DFT results

| crystal | space group | system | theory | remark | initial-state chemical shift of the sulfur 2p binding energy for one atom 2.3 Å from the centre of the defect, referenced to the perfect lattice [eV] | initial-state Mo 3d core-level binding-energy shift relative to the perfect crystal, averaged over 2 atoms 2.5 Å from the defect center [eV] | initial-state S 2p core-level binding-energy shift relative to the perfect crystal, averaged over 2 atoms 2.6 Å from the defect center [eV] | initial-state S 2p core-level binding-energy shift relative to the perfect crystal, averaged over 2 atoms 3.2 Å from the defect center [eV] | initial-state chemical shift of the molybdenum 3d binding energy for one atom 3.3 Å from the centre of the defect, referenced to the perfect lattice [eV] | initial-state chemical shift of the molybdenum 3d binding energy for one atom 3.4 Å from the centre of the defect, referenced to the perfect lattice [eV] |
|---|---|---|---|---|---|---|---|---|---|---|
| molybdenite (MoS<sub>2</sub>) | P6<sub>3</sub>/mmc | F on the S site complexed with Ti on the Mo site, 2H phase, at the experimental lattice parameters, q = -1 | r2SCAN meta-GGA | such values missed their lab check, which had only other elements | -0.87 | -0.23 | -0.94 | -0.91 | -0.54 | -0.53 |